Computed values

Sr2Ca in I4/mmm
functional: DFT-LDA
remark: doubtful: it includes the strain energy of another functional's geometry
formation energy per atom: 0.02 eV atom⁻¹